Computed values

[r2SCAN+rVV10] amorphous Si3N4 with 4.3 NH2 and 4.3 NH per nm², Mo(CO)6 adsorbed on a full inhibitor layer of methanesulfonic acid (bound by MeSO3H + NH2* → CH3SO3* + NH3; 3.4 per nm²), less one molecule per cell,, 1.16 nm² cell (remark: one patch of a glass that a learned potential made; the slab has a lower form): shortest distance from the molecule's O to the surface's H = 2.28 Å, Mo height of the precursor above the pristine layer's top heavy atom = 1.4 Å, net molecular charge in the adsorbed state (Bader partitioning) = -0.02 e